Within BEEF-vdW, SrCu2O3 (space group #59) (uniaxial [001] strain of -1.5%) is found to have a density of states within about 0.4 eV of the Fermi level of 0.328 states/eV per atom, an energy relative to the unstrained cell of 1.106 meV/atom and a uniaxial stress, positive in tension of -1.403 GPa. Ta2Sn2S7Se (space group #156) (uniaxial [11-20] strain of +1.5%) was studied in HSE06+D3(BJ), where its density of states within about 0.4 eV of the Fermi level equals 0.240 states/eV per atom, its energy relative to the unstrained cell equals 1.949 meV/atom and its uniaxial stress, positive in tension equals 2.048 GPa. PdAu3 (space group #44) was studied in DFT (r2SCAN), where its density of states within about 0.4 eV of the Fermi level equals 0.333 states/eV per atom, its highest zone-centre vibration of the computed cell equals 165.3 cm⁻¹ and its energy of mixing from Pd and Au in the P63/mmc structure equals -75.31 meV/atom. Y3ZnCd2In6 (space group #12) was studied in DFT-PBEsol, where its density of states within about 0.4 eV of the Fermi level equals 0.364 states/eV per atom, its shear modulus (Hill average) equals 41.98 GPa, its Young's modulus (Hill average) equals 104.4 GPa, its highest zone-centre vibration of the computed cell equals 183.9 cm⁻¹, its energy of mixing from YZnIn2 and YCdIn2 in the P4/mmm structure equals 2.989 meV/atom and its Poisson's ratio (Hill average) equals 0.243. ZnTe (space group P63/mmc) was studied in DFT-PBEsol, where its density of states within about 0.4 eV of the Fermi level equals 0.329 states/eV per atom. Mn4Al4Si3Ge (space group #107) was studied in DFT (LDA), where its density of states within about 0.4 eV of the Fermi level equals 0.623 states/eV per atom, its spin polarisation near the Fermi level equals -39.37 % and its largest spin moment on one atom equals 1.728 μB. Within WC, Ti2CuAl8 (space group P4/mmm) is found to have a density of states within about 0.4 eV of the Fermi level of 0.507 states/eV per atom. HfRh2Zn (space group #71) was studied in vdW-DF-C09, where its density of states within about 0.4 eV of the Fermi level equals 0.288 states/eV per atom. Within DFT (r2SCAN), ZrTiNbN3 (space group #107) is found to have a density of states within about 0.4 eV of the Fermi level of 0.423 states/eV per atom. Hf2FeCoAl8 (space group #139) was studied in AM05, where its density of states within about 0.4 eV of the Fermi level equals 0.413 states/eV per atom, its spin polarisation near the Fermi level equals 3.93 % and its largest spin moment on one atom equals 0.780 μB. Within DFT (r2SCAN), Ti2NbZn (space group #65) is found to have a density of states within about 0.4 eV of the Fermi level of 1.207 states/eV per atom and a highest zone-centre vibration of the computed cell of 248.6 cm⁻¹. LaPdInGa2 (space group #22) was studied in DFT-PBEsol, where its density of states within about 0.4 eV of the Fermi level equals 0.472 states/eV per atom.